DFT results

Formula; Space group; Case; observed; Theory; Result
InPdAu6; I4/mmm, No. 139; -; -; DFT (PBEsol); "density of states within about 0.2 eV of the Fermi level 0.313 states/eV per atom; shear modulus (Hill average) 33.60 GPa; Young's modulus (Hill average) 94.36 GPa; elastic constant C11 193.8 GPa; elastic constant C12 159.9 GPa; elastic constant C13 144.8 GPa"
cubic perovskite strontium ferrate(IV); Pm-3m, No. 221; uniaxial ε_[001] = +4.5%, ε⊥ = 0; unstrained SrFeO3 (cubic perovskite, Pm-3m): ordered moment 2.7 μB (for Fe, spiral order, near-stoichiometric oxygen); LDA+U; "density of states within about 0.2 eV of the Fermi level 0.307 states/eV per atom; spin polarisation near the Fermi level 7.60 %; largest spin moment on one atom 3.856 μB; energy relative to the unstrained cell 16.49 meV/atom; uniaxial stress, positive in tension 10.73 GPa"
AgSn2; C2/m, No. 12; -; -; DFT-LDA; density of states within about 0.2 eV of the Fermi level 0.390 states/eV per atom
delta-AuSn; -; -; -; PBEsol+SOC; "density of states within about 0.2 eV of the Fermi level 0.342 states/eV per atom; mean Fermi velocity 11.05 10⁵ m/s"